Calculated properties

transition-state theory on rev-vdW-DF2 on r2SCAN+rVV10 geometries predicts that one Ar atom in porous organosilicate glass (SiCOH) with two methyl groups to three Si (modelled as Si27C18O45H54) (remark: not checked against measurements; the glass is a bond-switching model; may be far too high, as there is hardly a barrier; uncertain by an order of magnitude or more; a real film may be far more permeable; in some cells the top is approximate, as no saddle converged) has a log10 of the permeability in mol/(m s Pa) (dilute gas, 25 °C, median over 5 cells) of -11.3, a log10 of the permeability in mol/(m s Pa) (dilute gas, 200 °C, median over 5 cells) of -11.8 and a log10 of the permeability in mol/(m s Pa) (dilute gas, 400 °C, median over 5 cells) of -12.0. transition-state theory on r2SCAN+rVV10 predicts that one H2 molecule in hydrogenated amorphous silicon nitride (SiN:H) with 20% H (modelled as Si44N62H26) (at one cell's bottleneck, in a ring of 8 Si and 8 N atoms, centred 1.86 Å from the nearest atom of the undisturbed glass, closest contact H to N 1.91 Å) (remark: not checked against measurements; the glass is a bond-switching model; uncertain by an order of magnitude or more; a real film may be far more permeable) has a log10 of the permeability in mol/(m s Pa) (that cell's, dilute gas, 25 °C) of -30.9, a log10 of the permeability in mol/(m s Pa) (that cell's, dilute gas, 200 °C) of -24.5 and a log10 of the permeability in mol/(m s Pa) (that cell's, dilute gas, 400 °C) of -21.2. transition-state theory on r2SCAN+rVV10 predicts that one H2O molecule in amorphous Si<sub>40</sub>O<sub>70</sub> (SiOₓ, x = 1.75) (at one cell's bottleneck, in a ring of 7 Si and 5 O atoms, centred 1.97 Å from the nearest atom of the undisturbed glass, closest contact H to O 2.16 Å) (remark: not checked against measurements; the glass is a bond-switching model; uncertain by an order of magnitude or more; a real film may be far more permeable) has a log10 of the permeability in mol/(m s Pa) (that cell's, dilute gas, 200 °C) of -21.8, a log10 of the permeability in mol/(m s Pa) (that cell's, dilute gas, 400 °C) of -19.9 and a log10 of the permeability in mol/(m s Pa) (that cell's, dilute gas, 900 °C) of -17.8. transition-state theory on r2SCAN+rVV10 predicts that one HF molecule in phosphosilicate glass (PSG) with P:Si = 1:8 (Si<sub>32</sub>P<sub>4</sub>O<sub>74</sub> model) (at one cell's bottleneck, in a ring of 7 Si, 2 P and 9 O atoms, centred 2.3 Å from the nearest atom of the undisturbed glass, closest contact H to O 1.70 Å) (remark: not checked against measurements; the glass is a bond-switching model; may hold only below about 10^-1 Pa; uncertain by an order of magnitude or more; a real film may be far more permeable) has a log10 of the permeability in mol/(m s Pa) (that cell's, dilute gas, 25 °C) of -13.8. transition-state theory on r2SCAN+rVV10 gives one NH3 molecule in amorphous silicon oxycarbide with 9% C and no H (modelled as Si42C10O64) (at one cell's bottleneck, in a ring of 9 Si and 9 O atoms, centred 2.39 Å from the nearest atom of the undisturbed glass, closest contact H to O 2.17 Å) (remark: not checked against measurements; the glass is a bond-switching model; for the intact gas, which may also react with the glass; uncertain by an order of magnitude or more; a real film may be far more permeable) a log10 of the permeability in mol/(m s Pa) (that cell's, dilute gas, 200 °C) of -16.1, a log10 of the permeability in mol/(m s Pa) (that cell's, dilute gas, 400 °C) of -15.8 and a log10 of the permeability in mol/(m s Pa) (that cell's, dilute gas, 900 °C) of -15.4. transition-state theory on r2SCAN+rVV10 predicts that one NH3 molecule in amorphous SiO2 of low density (at one cell's bottleneck, in a ring of 9 Si and 9 O atoms, centred 2.58 Å from the nearest atom of the undisturbed glass, closest contact H to O 2.24 Å) (remark: not checked against measurements; the glass is a bond-switching model; may hold only below about 10^2 Pa; uncertain by an order of magnitude or more; a real film may be far more permeable) has a log10 of the permeability in mol/(m s Pa) (that cell's, dilute gas, 25 °C) of -13.0. transition-state theory on r2SCAN+rVV10 gives one He atom in amorphous SiOCN with 11 at.% H (Si<sub>40</sub>O<sub>40</sub>N<sub>18</sub>C<sub>10</sub>H<sub>14</sub> model) (at one cell's bottleneck, in a ring of 7 Si, 2 N and 5 O atoms, centred 1.76 Å from the nearest atom of the undisturbed glass, closest contact He to O 2.18 Å) (remark: not checked against measurements; the glass is a bond-switching model; uncertain by an order of magnitude or more; a real film may be far more permeable) a log10 of the permeability in mol/(m s Pa) (that cell's, dilute gas, 25 °C) of -24.4, a log10 of the permeability in mol/(m s Pa) (that cell's, dilute gas, 200 °C) of -20.3 and a log10 of the permeability in mol/(m s Pa) (that cell's, dilute gas, 400 °C) of -18.2. transition-state theory on r2SCAN+rVV10 gives one H2 molecule in hydrogenated amorphous silicon carbide (SiC:H) with 42% H (modelled as Si40C44H60) (at one cell's bottleneck, in a ring of 11 Si and 11 C atoms, centred 1.59 Å from the nearest atom of the undisturbed glass, closest contact H to H 1.66 Å) (remark: not checked against measurements; the glass is a bond-switching model; uncertain by an order of magnitude or more; a real film may be far more permeable) a log10 of the permeability in mol/(m s Pa) (that cell's, dilute gas, 25 °C) of -27.6, a log10 of the permeability in mol/(m s Pa) (that cell's, dilute gas, 200 °C) of -22.2 and a log10 of the permeability in mol/(m s Pa) (that cell's, dilute gas, 400 °C) of -19.5. transition-state theory on r2SCAN+rVV10 gives one He atom in organosilicate glass (SiCOH) with one methyl group to each Si (modelled as Si22C22O33H66) (remark: not checked against measurements; the glass is a bond-switching model; uncertain by an order of magnitude or more; a real film may be far more permeable; in some cells the top is approximate, as no saddle converged) a log10 of the permeability in mol/(m s Pa) (dilute gas, 25 °C, median over 5 cells) of -16.4, a log10 of the permeability in mol/(m s Pa) (dilute gas, 200 °C, median over 5 cells) of -15.1 and a log10 of the permeability in mol/(m s Pa) (dilute gas, 400 °C, median over 5 cells) of -14.4. transition-state theory on r2SCAN+rVV10 gives one CO molecule in a-SiO<sub>2</sub> with OH:Si = 1:6 (Si<sub>36</sub>O<sub>75</sub>H<sub>6</sub> cell) (at one cell's bottleneck, centred 2.35 Å from the nearest atom of the undisturbed glass, closest contact C to O 2.55 Å) (remark: not checked against measurements; the glass is a bond-switching model; one of the path's saddles is unconfirmed, so the barrier may be too low; uncertain by an order of magnitude or more; a real film may be far more permeable) a log10 of the permeability in mol/(m s Pa) (that cell's, dilute gas, 25 °C) of -20.4, a log10 of the permeability in mol/(m s Pa) (that cell's, dilute gas, 200 °C) of -18.5 and a log10 of the permeability in mol/(m s Pa) (that cell's, dilute gas, 400 °C) of -17.5. transition-state theory on r2SCAN on r2SCAN+rVV10 geometries gives one He atom in a-HfSiO<sub>4</sub> (remark: not checked against measurements; a learned potential made the glass; uncertain by an order of magnitude or more; a real film may be far more permeable) a log10 of the permeability in mol/(m s Pa) (dilute gas, 25 °C, median over 5 cells) of -22.8, a log10 of the permeability in mol/(m s Pa) (dilute gas, 200 °C, median over 5 cells) of -19.3, a log10 of the permeability in mol/(m s Pa) (dilute gas, 400 °C, median over 5 cells) of -17.5 and a log10 of the permeability in mol/(m s Pa) (dilute gas, 900 °C, median over 5 cells) of -15.6. transition-state theory on rev-vdW-DF2 on r2SCAN+rVV10 geometries gives one H2O molecule in SiN:H (Si-rich, amorphous, H content 13 at.%, model Si<sub>52</sub>N<sub>56</sub>H<sub>16</sub>) (remark: not checked against measurements; the glass is a bond-switching model; may hold only below about 10^4 Pa; for the intact gas, which may also react with the glass; may be too low, as a cell with no path isn't counted; uncertain by an order of magnitude or more; a real film may be far more permeable) a log10 of the permeability in mol/(m s Pa) (dilute gas, 25 °C, median from one cell) of -88.0. transition-state theory on rev-vdW-DF2 on r2SCAN+rVV10 geometries gives one H2O molecule in bridged organosilica glass (SiCOH) with 25% CH<sub>2</sub> and 75% O bridges (simulated as Si<sub>32</sub>C<sub>16</sub>O<sub>48</sub>H<sub>32</sub>) (remark: not checked against measurements; the glass is a bond-switching model; may hold only below about 10^4 Pa; uncertain by an order of magnitude or more; a real film may be far more permeable) a log10 of the permeability in mol/(m s Pa) (dilute gas, 25 °C, median over 5 cells) of -19.1. transition-state theory on r2SCAN+rVV10 gives one CO molecule in amorphous SiBCN with 8 at.% H (Si<sub>28</sub>B<sub>24</sub>N<sub>54</sub>C<sub>8</sub>H<sub>10</sub> model) (at one cell's bottleneck, in a ring of 3 Si, 4 B, 1 C and 6 N atoms, centred 1.56 Å from the nearest atom of the undisturbed glass, closest contact O to H 1.86 Å) (remark: not checked against measurements; the glass is a bond-switching model; may hold only below about 10^4 Pa; for the intact gas, which may also react with the glass; uncertain by an order of magnitude or more; a real film may be far more permeable) a log10 of the permeability in mol/(m s Pa) (that cell's, dilute gas, 25 °C) of -45.3. transition-state theory on PBE0-D3(BJ) on r2SCAN+rVV10 geometries predicts that one H2 molecule in FSG (SiOF) with 7 at.% F (modeled as Si<sub>36</sub>F<sub>8</sub>O<sub>68</sub>) (remark: not checked against measurements; the glass is a bond-switching model; uncertain by an order of magnitude or more; a real film may be far more permeable) has a log10 of the permeability in mol/(m s Pa) (dilute gas, 25 °C, median over 5 cells) of -17.2, a log10 of the permeability in mol/(m s Pa) (dilute gas, 200 °C, median over 5 cells) of -15.5, a log10 of the permeability in mol/(m s Pa) (dilute gas, 400 °C, median over 5 cells) of -14.6 and a log10 of the permeability in mol/(m s Pa) (dilute gas, 900 °C, median over 5 cells) of -13.6. transition-state theory on r2SCAN+rVV10 predicts that one HCl molecule in a-C:H with 36 at.% H (modeled as C<sub>96</sub>H<sub>54</sub>) (remark: not checked against measurements; the glass is a bond-switching model; for the intact gas, which may also react with the glass; uncertain by an order of magnitude or more; a real film may be far more permeable; in some cells a lower path may be missing) has a log10 of the permeability in mol/(m s Pa) (dilute gas, 200 °C, median over 5 cells) of -39.3 and a log10 of the permeability in mol/(m s Pa) (dilute gas, 400 °C, median over 5 cells) of -32.1. transition-state theory on r2SCAN+rVV10 gives one Ar atom in a-HfO<sub>2</sub> (at one cell's bottleneck, in a ring of 4 Hf and 4 O atoms, centred 1.78 Å from the nearest atom of the undisturbed glass, closest contact Ar to O 2.40 Å) (remark: not checked against measurements; a learned potential made the glass; bonds of the glass change; a lower path may be missing; uncertain by an order of magnitude or more; a real film may be far more permeable) a log10 of the permeability in mol/(m s Pa) (that cell's, dilute gas, 25 °C) of -102.5, a log10 of the permeability in mol/(m s Pa) (that cell's, dilute gas, 200 °C) of -70.0 and a log10 of the permeability in mol/(m s Pa) (that cell's, dilute gas, 400 °C) of -53.5. transition-state theory on PBE0-D3(BJ) on r2SCAN+rVV10 geometries gives one H2O molecule in hydrogenated amorphous silicon, with 10% H (modelled as H12Si108) (remark: not checked against measurements; a learned potential made the glass; may hold only below about 10^4 Pa; for the intact gas, which may also react with the glass; uncertain by an order of magnitude or more; a real film may be far more permeable; in some cells the gas is partly an ion, which semilocal DFT favours, or a lower path may be missing, or what the saddle joins is unconfirmed, or one of the path's saddles is unconfirmed, so the barrier may be too low) a log10 of the permeability in mol/(m s Pa) (dilute gas, 25 °C, median over 5 cells) of -58.5. transition-state theory on r2SCAN+rVV10 predicts that one CO molecule in borophosphosilicate glass (BPSG) with 3 B and 2 P atoms per 14 Si atoms (Si<sub>28</sub>B<sub>6</sub>P<sub>4</sub>O<sub>75</sub> cell) (at one cell's bottleneck, in a ring of 5 Si, 1 B, 1 P and 7 O atoms, centred 2.03 Å from the nearest atom of the undisturbed glass, closest contact C to O 2.41 Å) (remark: not checked against measurements; the glass is a bond-switching model; uncertain by an order of magnitude or more; a real film may be far more permeable) has a log10 of the permeability in mol/(m s Pa) (that cell's, dilute gas, 25 °C) of -27.8, a log10 of the permeability in mol/(m s Pa) (that cell's, dilute gas, 200 °C) of -23.2, a log10 of the permeability in mol/(m s Pa) (that cell's, dilute gas, 400 °C) of -20.8 and a log10 of the permeability in mol/(m s Pa) (that cell's, dilute gas, 900 °C) of -18.2. transition-state theory on r2SCAN+rVV10 predicts that one CO2 molecule in a-SiCN:H with 39 at.% H (modeled as Si<sub>36</sub>N<sub>22</sub>C<sub>28</sub>H<sub>54</sub>) (at one cell's bottleneck, centred 1.9 Å from the nearest atom of the undisturbed glass, closest contact C to H 2.02 Å) (remark: not checked against measurements; the glass is a bond-switching model; for the intact gas, which may also react with the glass; uncertain by an order of magnitude or more; a real film may be far more permeable) has a log10 of the permeability in mol/(m s Pa) (that cell's, dilute gas, 200 °C) of -17.5 and a log10 of the permeability in mol/(m s Pa) (that cell's, dilute gas, 400 °C) of -16.8. transition-state theory on r2SCAN+rVV10 predicts that one CO2 molecule in organosilicate glass (SiCOH) with one methyl group to three Si (modelled as Si30C10O55H30) (at one cell's bottleneck, centred 2.36 Å from the nearest atom of the undisturbed glass, closest contact O to H 2.35 Å) (remark: not checked against measurements; the glass is a bond-switching model; one of the path's saddles is unconfirmed, so the barrier may be too low; uncertain by an order of magnitude or more; a real film may be far more permeable) has a log10 of the permeability in mol/(m s Pa) (that cell's, dilute gas, 200 °C) of -20.6 and a log10 of the permeability in mol/(m s Pa) (that cell's, dilute gas, 400 °C) of -19.1. transition-state theory on r2SCAN+rVV10 gives one He atom in trigonally bonded (sp²) a-BN (at one cell's bottleneck, in a ring of 8 B and 8 N atoms, centred 2.03 Å from the nearest atom of the undisturbed glass, closest contact He to B 2.17 Å) (remark: not checked against measurements; the glass is a bond-switching model; uncertain by an order of magnitude or more; a real film may be far more permeable) a log10 of the permeability in mol/(m s Pa) (that cell's, dilute gas, 25 °C) of -20.3, a log10 of the permeability in mol/(m s Pa) (that cell's, dilute gas, 200 °C) of -17.6 and a log10 of the permeability in mol/(m s Pa) (that cell's, dilute gas, 400 °C) of -16.3. transition-state theory on r2SCAN+rVV10 gives one triplet O2 molecule in a-SiCN:H with 21 at.% H (modeled as Si<sub>46</sub>N<sub>32</sub>C<sub>26</sub>H<sub>28</sub>) (at one cell's bottleneck, in a ring of 11 Si, 7 C and 4 N atoms, centred 1.83 Å from the nearest atom of the undisturbed glass, closest contact O to H 1.95 Å) (remark: not checked against measurements; the glass is a bond-switching model; the search can miss sites where the gas takes an electron or reacts; for the intact gas, which may also react with the glass; uncertain by an order of magnitude or more; a real film may be far more permeable) a log10 of the permeability in mol/(m s Pa) (that cell's, dilute gas, 25 °C) of -21.5, a log10 of the permeability in mol/(m s Pa) (that cell's, dilute gas, 200 °C) of -19.0 and a log10 of the permeability in mol/(m s Pa) (that cell's, dilute gas, 400 °C) of -17.7. transition-state theory on r2SCAN+rVV10 predicts that one triplet O2 molecule in a-Si<sub>4</sub>O<sub>5</sub>N<sub>2</sub> (at one cell's bottleneck, in a ring of 6 Si, 1 N and 5 O atoms, centred 2.01 Å from the nearest atom of the undisturbed glass, closest contact O to O 2.48 Å) (remark: not checked against measurements; a learned potential made the glass; the search can miss sites where the gas takes an electron or reacts; uncertain by an order of magnitude or more; a real film may be far more permeable) has a log10 of the permeability in mol/(m s Pa) (that cell's, dilute gas, 25 °C) of -36.6, a log10 of the permeability in mol/(m s Pa) (that cell's, dilute gas, 200 °C) of -28.7, a log10 of the permeability in mol/(m s Pa) (that cell's, dilute gas, 400 °C) of -24.7 and a log10 of the permeability in mol/(m s Pa) (that cell's, dilute gas, 900 °C) of -20.4.